Computed values

r²SCAN molecular dynamics gives the W primary knock-on atom (PKA) in tungsten(IV) selenide (2H, 6-fold Se-coordinated PKA, 150 atoms, T = 0 K, r2SCAN+rVV10 lattice constants, PKA direction [-1 0.52 0.48 0.11] at 36° to a bond, impact parameter 0.9 Å on the W atom 3.2 Å ahead, one run, E_PKA = 51.4 eV) a number of selenium vacancies remaining of 1, a number of tungsten vacancies remaining of 0.00, a number of displaced atoms remaining (interstitial, off-site or antisite) of 1, a number of replacement atoms (excluding antisites) of 1 and a final displacement of the primary knock-on atom of 0.4 angstrom.